Simulation summary

## hydroxylated α-cristobalite SiO2(101) (single silanols, 4.9 OH/nm²), C atom (in a molecule with no bond to the surface; bonded to 2 O and C) of intact adsorbed EtCOOH, coverage 0.61 per nm²
PBEsol ΔSCF on r2SCAN+rVV10 geometries results
remark: not checked against measurements
core-level C 1s binding-energy shift (relative to C bonded to 2 O and C in gaseous EtCOOH): -0.15 eV